Calculated properties

c-[C(CH2)CHCHCHCH]* + O* → c-[C(CH)CHCHCHCH]* + OH* on Rh(100)
functional: optB88-vdW//rev-vdW-DF2
remark: not checked against measurements
ΔE_rxn (species adsorbed separately): 0.33 eV

IrO(hfac)* → Ir(hfac)* + O* over Ir(100), hfac: hexafluoroacetylacetonate
functional: rev-vdW-DF2
remark: this method puts whole depositions too far uphill
ΔE_rxn (species adsorbed separately): -0.04 eV